Simulation summary

Y<sub>8</sub>Pt<sub>3</sub>PSe<sub>4</sub> [R-3m], neutral phosphorus-on-platinum antisite (P<sub>Pt</sub>), periodic cell with 32 atoms | PBEsol | mean outward relaxation of the nearest neighbours around the defect: -0.026 angstrom | max. displacement of host atoms: 0.041 angstrom
TeO<sub>2</sub>(010) [Fdd2], thickness t = 10.6 Å | HSEsol+SOC | electron affinity: 2.39 eV
ordered Cd<sub>0.5</sub>Zn<sub>0.5</sub>S(110) [Pmc2<sub>1</sub>], thickness t = 3.4 Å | N12 | valence band maximum below the vacuum level: 5.78 eV
La<sub>2</sub>Pd<sub>4</sub>GeAs<sub>3</sub> [P-4m2], neutral interstitial arsenic (As<sub>i</sub>), periodic cell with 30 atoms | r2SCAN | max. displacement of host atoms: 0.500 angstrom
Y<sub>5</sub>AuSe<sub>4</sub> [I4/m] | SevenNet-l3i5 (machine-learned potential) | formation energy: -1.54 eV per atom
SnSi<sub>4</sub>C<sub>2</sub>Ge<sub>3</sub> [Cm] | r2SCAN | lattice parameter a: 6.355 angstrom | lattice constant b: 18.50 angstrom | length of lattice vector c: 3.553 angstrom
CaNbBi<sub>2</sub>O<sub>8</sub> [Cmmm] | HSE12 | computed band gap E<sub>g</sub>: 0.00 eV
Nb4Mo5 [I4/mmm], Zr substituting for Nb, 1 in 12 | r²SCAN+rVV10+SOC (remark: doubtful: it includes the strain energy of another functional's geometry) | substitution energy: 0.46 eV
Ba<sub>3</sub>Zn<sub>2</sub>Ge<sub>4</sub> [C2/m] | r2SCAN | minimum nearest-neighbour distance: 2.480 angstrom
La<sub>2</sub>Cr<sub>2</sub>C<sub>3</sub> [C2/m], iron substitutional on chromium (Fe<sub>Cr</sub>), 1/8 substitution | r2SCAN | substitution energy: 0.48 eV
Ta<sub>2</sub>AlO<sub>6</sub>(001) [P4<sub>2</sub>/mnm], thickness t = 4.5 Å | optB88-vdW (remark: doubtful: a missing or small moment may come from starting with too little spin, or none) | E<sub>vac</sub> − E<sub>F</sub>: 4.67 eV
Cs<sub>2</sub>Pb<sub>2</sub>STe<sub>2</sub>(010) [C2/m], thickness t = 10.5 Å | HSE06 | surface energy σ: 0.13 J m⁻²
Sr<sub>2</sub>AgGa<sub>3</sub>Ge<sub>4</sub> [C222], zinc substitutional on germanium (Zn<sub>Ge</sub>) (site 1 of 3), 1/12 substitution | r2SCAN | length of lattice vector c: 10.32 angstrom | mean distance between the dopant and its 4 nearest neighbours: 2.568 angstrom | relative change in volume per atom: -0.816 %
K2PdS2 [Immm] | HISS | computed minimum direct band gap: 3.417 eV
RuCo<sub>2</sub> [Immm] | TM | density of states N(E) averaged over approximately E<sub>F</sub> ± 0.4 eV: 1.374 states/eV per atom
Rh<sub>2</sub>AgGa<sub>2</sub>(100) [P4/mbm], thickness t = 3.5 Å | PET-MAD-S 1.6 (machine-learned potential) | surface energy σ: 1.73 J m⁻²
NbFe2Pd9 [P4/mmm], neutral Pd vacancy (site 1 of 4), 48-atom cell, from the pure elements | PET-OMat-S (machine-learned potential) (remark: not the ground state) | formation energy: 1.92 eV
KCrS2 [P-3m1], (11-20) surface, 3.6 Å film | PBEsol | surface energy σ: 0.46 J m⁻²
CaVB<sub>4</sub> [P6/mmm], titanium substitutional on vanadium (Ti<sub>V</sub>), 1/4 substitution | r2SCAN | substitution energy: -0.83 eV
SnGe<sub>3</sub>S<sub>2</sub>Se<sub>2</sub>(11-20) [R3m], thickness t = 5.9 Å | HSEsol | computed minimum direct band gap: 1.063 eV
Ba<sub>2</sub>CoB<sub>2</sub>O<sub>6</sub>(100) [C2/m], thickness t = 12.5 Å | HSE06 (remark: not the ground state) | valence band maximum below the vacuum level: 4.62 eV
MgGaNO(100) [Pca2<sub>1</sub>], thickness t = 5.6 Å | HISS | valence band maximum below the vacuum level: 6.13 eV
Co<sub>2</sub>Pd<sub>3</sub>Ni<sub>4</sub> [C2/m] | r²SCAN+rVV10 | density of states N(E) averaged over approximately E<sub>F</sub> ± 0.2 eV: 0.887 states/eV per atom | spin polarization P close to the Fermi level: -73.44 % | largest atomic spin magnetic moment: 2.123 μ_B
SiO2 [P6322], Se substituting for Si, 1 in 12 | HSEsol | computed largest E<sub>g</sub> near the Fermi energy: 4.818 eV | computed highest occupied to lowest unoccupied eigenvalue gap: 4.818 eV; vs lab value: undoped SiO2 (amorphous, fused silica): band gap = 8.9 eV